rhombohedral Al5As5B2P2 (space group R3m) was studied in PET-MAD-S 1.6 (machine-learned potential), where its C44 equals 47.86 GPa, its ν_H equals 0.239, its Vickers hardness (empirical model) equals 7.904 GPa, its longitudinal acoustic velocity (polycrystalline average) equals 6.531 km/s, its polycrystalline transverse sound velocity equals 3.822 km/s and its Debye temperature from elastic wave velocities equals 467.7 K.
cubic ordered CuI0.25Cl0.75 (space group P-43m) (biaxially strained by -1% in the (111) plane) was studied in GFN1-xTB (tight binding), where its frequency of the lowest Γ-point optical mode (negative values denote imaginary frequencies) equals 60.90 cm⁻¹.